{"compound": "bare Ru(0001) against SiOCH (modelled by methylated amorphous SiO₂ with 2.8 Si-CH₃ and 1.4 OH per nm²)", "system": "initial uptake of (benzene)(1,3-cyclohexadiene)ruthenium after the inhibitor bis(dimethylamino)dimethylsilane (100 Pa; a full layer wherever it stays), at 10 Pa precursor", "method": "transition-state theory on r2SCAN+rVV10 (no better than guessing on published processes)", "remark": "this method missed its lab check on sticking probabilities; first steps on ideal surfaces, not a film's selectivity; one patch of a glass that a learned potential made; the slab may have a lower form; this approach missed its lab check on selectivity; uptake on Ru(0001) may be too high; uptake on SiOCH may be too low", "log10 of the relative uptake rate on Ru(0001) versus SiOCH at 150 °C": 20.3, "log10 of the relative uptake rate on Ru(0001) versus SiOCH at 250 °C": 16.7, "log10 of the relative uptake rate on Ru(0001) versus SiOCH at 350 °C": 14.5}